When tetragonal AlGaSb2 [I-42d] is calculated with DD-r2SCANH with spin-orbit coupling, the DD-r²SCANH direct–fundamental gap difference Eg,dir − Eg is 0.20 eV.
When orthorhombic KNaNb2Te4 [Pnnm] is calculated with DD-r2SCANH with spin-orbit coupling, the DD-r²SCANH direct–fundamental gap difference Eg,dir − Eg is 0.00 eV.
We ran DD-r2SCANH with spin-orbit coupling on rhombohedral GeRu4Si3 [R3] and found that its DD-r²SCANH direct–fundamental gap difference Eg,dir − Eg is 0.12 eV.
We ran DD-r2SCANH with spin-orbit coupling on tetragonal BGa4N5 [P-4m2] and found that its DD-r²SCANH direct–fundamental gap difference Eg,dir − Eg is 0.25 eV.
When rhombohedral B4BiO12Sc3 [R3] is calculated with DD-r2SCANH with spin-orbit coupling, the DD-r²SCANH direct–fundamental gap difference Eg,dir − Eg is 0.02 eV.
We ran DD-r2SCANH with spin-orbit coupling on Rb2NaGaF6 [Fm-3m] and found that its DD-r²SCANH direct–fundamental gap difference Eg,dir − Eg is 0.00 eV.
We ran DD-r2SCANH with spin-orbit coupling on cubic AsRhSe [P2_13] and found that its DD-r²SCANH direct–fundamental gap difference Eg,dir − Eg is 0.46 eV.
We ran DD-r2SCANH with spin-orbit coupling on monoclinic AsBaO6V [P2_1/c] and found that its DD-r²SCANH direct–fundamental gap difference Eg,dir − Eg is 0.03 eV.
When orthorhombic As4Cs4TiZr [I222] is calculated with DD-r2SCANH with spin-orbit coupling, the DD-r²SCANH direct–fundamental gap difference Eg,dir − Eg is 0.00 eV.
When Cs2AgVTe4 [Fddd] is calculated with DD-r2SCANH with spin-orbit coupling, the DD-r²SCANH direct–fundamental gap difference Eg,dir − Eg is 0.26 eV.
We ran DD-r2SCANH with spin-orbit coupling on orthorhombic InNa5O4 [Pmmn] and found that its DD-r²SCANH direct–fundamental gap difference Eg,dir − Eg is 0.00 eV.
We ran DD-r2SCANH on rhombohedral AsDyOZn [R-3m] (remark: 4f levels left out) and found that its DD-r²SCANH direct–fundamental gap difference Eg,dir − Eg is 0.08 eV.
We ran DD-r2SCANH with spin-orbit coupling on triclinic AgGaS5Zn3 [P1] and found that its DD-r²SCANH direct–fundamental gap difference Eg,dir − Eg is 0.00 eV.
We ran DD-r2SCANH with spin-orbit coupling on orthorhombic Ge2O6Ti [Pbcn] and found that its DD-r²SCANH direct–fundamental gap difference Eg,dir − Eg is 0.23 eV.
When glaserite-type Tl2MoO4 [P-3m1] is calculated with DD-r2SCANH with spin-orbit coupling, the DD-r²SCANH direct–fundamental gap difference Eg,dir − Eg is 0.17 eV.
We ran DD-r2SCANH with spin-orbit coupling on orthorhombic Al2FO5Sb [Pnma] and found that its DD-r²SCANH direct–fundamental gap difference Eg,dir − Eg is 0.03 eV.
When monoclinic InMoNbO7 [P2_1/m] is calculated with DD-r2SCANH with spin-orbit coupling, the DD-r²SCANH direct–fundamental gap difference Eg,dir − Eg is 0.81 eV.
We ran DD-r2SCANH with spin-orbit coupling on orthorhombic AgCu2S2TaTe2 [Cmm2] and found that its DD-r²SCANH direct–fundamental gap difference Eg,dir − Eg is 0.62 eV.
When monoclinic Ca2Se3Sn [C2/m] is calculated with DD-r2SCANH with spin-orbit coupling, the DD-r²SCANH direct–fundamental gap difference Eg,dir − Eg is 0.00 eV.
We ran DD-r2SCANH with spin-orbit coupling on Mg3Nb6O11 [P-3m1] and found that its DD-r²SCANH direct–fundamental gap difference Eg,dir − Eg is 0.50 eV.
We ran DD-r2SCANH with spin-orbit coupling on Sc4Sn3O12 [P-1] and found that its DD-r²SCANH direct–fundamental gap difference Eg,dir − Eg is 0.12 eV.
When Be3WN4 [I-42m] is calculated with DD-r2SCANH with spin-orbit coupling, the DD-r²SCANH direct–fundamental gap difference Eg,dir − Eg is 0.16 eV.
We ran DD-r2SCANH with spin-orbit coupling on orthorhombic Cs2GeSb2 [Ibam] and found that its DD-r²SCANH direct–fundamental gap difference Eg,dir − Eg is 0.15 eV.
We ran DD-r2SCANH with spin-orbit coupling on monoclinic Ge2Sb4Sr3 [P2_1/c] and found that its DD-r²SCANH direct–fundamental gap difference Eg,dir − Eg is 0.03 eV.
We ran DD-r2SCANH with spin-orbit coupling on tetragonal Lu2O8SSi [I-4m2] and found that its DD-r²SCANH direct–fundamental gap difference Eg,dir − Eg is 0.00 eV.
We ran DD-r2SCANH with spin-orbit coupling on monoclinic Al6Os4SiZn [P2_1] and found that its DD-r²SCANH direct–fundamental gap difference Eg,dir − Eg is 0.33 eV.
When monoclinic AgLiO4SiZn [Pc] is calculated with DD-r2SCANH with spin-orbit coupling, the DD-r²SCANH direct–fundamental gap difference Eg,dir − Eg is 0.58 eV.
We ran DD-r2SCANH with spin-orbit coupling on monoclinic CuP3Si4 [Cm] and found that its DD-r²SCANH direct–fundamental gap difference Eg,dir − Eg is 0.04 eV.
We ran DD-r2SCANH with spin-orbit coupling on tetragonal Ge3O8Si [P-42_1m] and found that its DD-r²SCANH direct–fundamental gap difference Eg,dir − Eg is 0.00 eV.
When trigonal sulfur hexafluoride [P-3m1] is calculated with DD-r2SCANH, the DD-r²SCANH direct–fundamental gap difference Eg,dir − Eg is 0.00 eV.
We ran DD-r2SCANH with spin-orbit coupling on Cs2ZrSnTe4 [Pbcm] and found that its DD-r²SCANH direct–fundamental gap difference Eg,dir − Eg is 0.05 eV.
When BaHgSe [P4/nmm] is calculated with DD-r2SCANH with spin-orbit coupling, the DD-r²SCANH direct–fundamental gap difference Eg,dir − Eg is 1.24 eV.